| compound | space group | system | theory | remark | result |
|---|---|---|---|---|---|
| isolated Ru⁰–Pb⁰ atom pair | - | lowest state identified, atoms colliding head-on, vs. initial relative kinetic energy | scalar-relativistic CCSD(T) | not checked against measurements | minimum internuclear distance at a collision energy of 1000 eV 0.751 angstrom; minimum internuclear distance at a collision energy of 3000 eV 0.551 angstrom |
| Na/Nb co-doped SrTiO3 perovskite (2 Na replacing Sr and 2 Nb replacing Ti per 8 f.u.) | - | stress-free P1 structure, one SQS configuration, axes of the pseudocubic cell with a ≤ b ≤ c | PBEsol on r²SCAN+rVV10 geometries | this method missed its lab check; functionals give different space groups | aa component of the electronic dielectric tensor 6.04; ion-clamped dielectric constant along b 5.83; high-frequency dielectric constant along c 5.99 |
| MFM capacitor at V = 0 (film: Pca21 Hf0.5Zr0.5O2 (001), both electrodes: TaN (111) with Ta termination) | - | t = 8 cation planes, cation-ordered alloy, rock-salt TaN strained to lattice-match the film, sharp single-domain model, P measured from the cubic fluorite phase, 1/2 O vacancies per outermost cation at the top interface, P directed toward the top interface | r²SCAN+rVV10 | not checked against measurements; an electrode reconstructed | fraction of the bulk out-of-plane polarization retained at the center of the film 91 % |
| polar orthorhombic (Pca21) HfO2 with La on 12.5% of the cation sites and compensating vacancies on 3.12% of the O sites | - | (001) film at 0% biaxial strain, one quasi-random Hf28La4O62 cell, lowest unconstrained path found for polarization reversal in 32 formula units | r²SCAN | not checked against measurements | ferroelectric switching energy barrier 77.2 meV per formula unit |
| hydroxylated (010) surface of β-Ga2O3 with OH densities of 5.8 nm⁻² (terminal) and 5.8 nm⁻² (bridging) | - | C atom (in C4H10AlO; bonded to 3 H and Al) of the adsorbed product of the step O-H* + AlMe2(OiPr) → O-AlMe(OiPr)* + CH4, adsorption density 0.73 nm⁻² | HSE06 ΔSCF on r²SCAN+rVV10 geometries | its lab check passed, but had no case like this; the product may have lower forms | C 1s core ionization energy (relative to the vacuum level of the surface with no adsorbate, calibrated using one experimental peak) 288.39 eV |
| monolayer of MoS2 | - | one impact of a neutral 25 eV Ne atom, incident along the normal, aimed at a point 0.1 Å from the highest Mo atom, on a line that passes 1.77 Å from S at the top and 1.80 Å from S at the top, slab at 0 K, depths below the host's highest atom, negative above it | r²SCAN molecular dynamics | one trajectory, not a mean | potential energy change at 0.8 fs 0.00 eV; potential energy change at 5 fs 0.23 eV; potential energy change at 9.3 fs 1.66 eV; potential energy change at 13.8 fs 6.21 eV; potential energy change at 19.2 fs 13.32 eV; potential energy change at 24.5 fs 18.93 eV |
| decomposition of surface-bound C2H2 to surface-bound CHC and hydrogen adatom on Ir(100) | - | - | optB88-vdW//rev-vdW-DF2 | not checked against measurements | surface reaction energy ΔE, each adsorbate in its own cell 0.27 eV |
| Ba/Zr co-doped CaTiO3 perovskite (1 Ba replacing Ca and 1 Zr replacing Ti per 8 f.u.) | - | stress-free P1 structure, one SQS configuration, axes of the pseudocubic cell with a ≤ b ≤ c | DFT-LDA | not checked against measurements | a 3.809 angstrom; b lattice parameter 3.842 angstrom; c-axis length 3.847 angstrom; formula-unit volume 56.29 Å³ |
| amorphous InGaO_x (In/Ga = 3/1) | - | In atom (bonded to 5 O at 2.05 to 2.18 Å), quenched sample no. 5, free of defects | HSE06 on r²SCAN geometries | such values missed their lab check, which had only other elements; a learned potential made the glass; the sign means little, as η is near 1 | ¹¹⁵In NMR quadrupolar coupling parameter C_Q 122 MHz |
| FeSi-type RuSi | - | interstitial Ag atom (Ag_i), using elemental reference phases for the atomic chemical potentials | rev-vdW-DF2 with HSE06 band edges | an unsure finite-size correction; a lower state may be missing; the guest may have taken a host atom's site; not checked against measurements | formation energy for EF in the middle of the band gap 6.74 eV; equilibrium charge state for a mid-gap Fermi level 1 e |
| otherwise clean Ge(001)-2×1, strained by −3.0% in its plane | - | reaction SiH2Cl* → SiH2* + Cl* (decomposition of an adsorbed fragment; the group's Cl moves to a surface Ge atom that is three or more bonds from its site, and its Si atom bonds to a surface Ge atom that is two bonds from its site) at the two atoms of one dimer (Ge-SiH2Cl and Ge-Cl), 2.41 nm² cell | RPBE//r²SCAN+rVV10 | not checked against measurements; the reference surface relaxed to a lower form | reaction energy to the product, at the best site found 0.09 eV |
| bixbyite In2O3 | - | indium–oxygen divacancy (VIn–VO), In site in a shell of 6 O, mean radius 2.19 Å, charge states +2 and +1 with net moments of 1 μB and 0 μB respectively | DD-r²SCAN + one-dimensional multiphonon theory with HSE06 coupling | one charge is never the lowest (negative U); other routes probably dominate; such values missed their lab check badly, and real capture can be far faster | σn(T = 300 K) for direct multiphonon capture of an electron at a defect of charge +2 6.7e-17 cm² |
| the reaction Al(CH2CHCH2)(N(CH3)2)* → Al(CH2CHCH2)* + N(CH3)2* on Al-terminated Ni2Al3(10-11) | - | - | rev-vdW-DF2 | this method puts whole depositions too far uphill | surface reaction energy ΔE, each adsorbate in its own cell 0.23 eV |
| Pt replacing one Si atom near the interface of the Si4O5N2/Si(001) stack after H addition | - | 3.4 Å deep in Si, measured from interface 1 | r²SCAN | one site in one model; shallow levels aren't counted | stable charge state at the Si VBM 1 e; equilibrium charge state at EF = EC in Si -1 e |
| first intermediate in the aqueous cleavage of the Si-H bond of SiF3-H by NH2O⁻ | - | 3 further explicit waters, etchant at 1 mol/L, associative path; at this point: adduct | ωB97M-V/SMD//B3LYP-D4 | - | Si-H WBO (bond to leaving group) 0.82; q_IAO(central Si) 1.75 e; IAO-derived partial atomic charge on the H being displaced -0.25 e; WBI of the newly formed Si–O bond 0.68 |
| Ge on the Al sublattice at the Σ5 (310)[001] symmetric tilt GB of θ-phase CuAl2 | - | Al substitutional site, 1.6 Å off the boundary plane, 1 solute/0.91 nm² | r²SCAN | not checked against measurements | solute binding energy relative to a substitutional site in bulk CuAl2, negative if bound 0.07 eV |
| the reaction SiH2OH* → SiHOH* + H* on Mo/Si-terminated tetragonal MoSi2(110) | - | - | harmonic transition-state theory on RPBE//rev-vdW-DF2 | - | log10 kf(200 °C) in s⁻¹ 5.4; log10 kf(300 °C) in s⁻¹ 6.8; log10 kf(400 °C) in s⁻¹ 7.8; log10 kb (s⁻¹ per site, unit coverages) at 300 °C 5.4 |
| single Ar atom inserted into amorphous TaN | - | mean across supercells, quantum tunneling not included | r²SCAN + harmonic transition-state theory | not checked against measurements; a saddle's energy may be too low, if the glass itself settled; leaves out a cell with no converged saddle; for H in metallic glasses such barriers are mostly above the measured ones; a learned potential made the glass; may be off by several orders of magnitude | log₁₀ D (D in m²/s) at 25 °C -97.6; log₁₀ D (D in m²/s) at 100 °C -79.5; log₁₀ D (D in m²/s) at 400 °C -47.3 |
| pristine Mo(110) slab | - | band of the antisymmetric N-C stretch of CH3 bonded to N (mixed with the rock of CH3 bonded to N; one mode per cell) at the reacting site before the step NMe2* + H* → HNMe2 (earlier: HNMe2 dissociates at a bond to H), 1.1 nm² per periodic cell | GGA-PBEsol | - | avg. bond length (stretching bonds) 1.463 angstrom |
| (100) ScF3 at the fivefold site | - | reaction Sc(tfac)3* → Sc vacancy + Sc(tfac)3(g) (tfac = trifluoroacetylacetonate) at a top Sc atom (originally bonded to 5 F), 1.62 nm² slab cell | rev-vdW-DF2//r²SCAN+rVV10 | not checked against measurements; a state may be metastable; crowded by its periodic images; includes a rearrangement of the surface; the vacancy's form may be peculiar to r2SCAN+rVV10 | desorption energy of the volatile etch product 2.45 eV |
| a 2-atom Sb cluster on bare GaAs(110) | - | lowest form found, unreacted with the surface | GGA-PBEsol | the same calculation in r2SCAN+rVV10 missed its lab check | Eb/n relative to isolated adatoms (positive = attractive) 0.43 eV; detachment energy of one atom to an isolated adatom 0.87 eV; energy released per atom on forming the adsorbed cluster from free gas-phase atoms (positive if exothermic) 2.66 eV |
| interstitial Ag atom in organosilicate glass (SiCOH) with 25% CH2 bridges | - | q = 0, ensemble mean over amorphous models, lowest-energy site in each | r²SCAN+rVV10 on r²SCAN geometries | not checked against measurements; the glass is a bond-switching model | solution energy relative to bulk Ag 2.59 eV; insertion energy relative to an isolated Ag atom -0.58 eV |
| ZrSiO4 | I41/amd | vacancy of O, charge +1, spin 1/2, about Cs symmetry, nucleus: Zr with 7 O at 2.08 to 2.23 Å, 3.13 Å from the atom with the most spin | HSE | this charge is never the stable one; the isotropic part is numerically unsure by about 3 MHz; the isotropic part lacks core polarization | smallest-magnitude principal value of the ⁹¹Zr hyperfine tensor 1.44 MHz; intermediate-magnitude principal value of the ⁹¹Zr hyperfine tensor 8.45 MHz; zirconium-91 principal hyperfine coupling (largest in magnitude) 9.48 MHz |
| fluorinated rutile SnO2(110) (9.3 F/nm²) | - | reaction Sn* + F* + Zn(C2H5)2(g) → Sn(C2H5)* + ZnF(C2H5)(g) at a top Sn atom (originally bonded to 5 O and 1 F), 1.29 nm² slab cell | HSE06-D3(BJ)//r²SCAN+rVV10 | not checked against measurements; a state may be metastable; sensitive to the slab's thickness | ligand-uptake reaction energy -0.94 eV |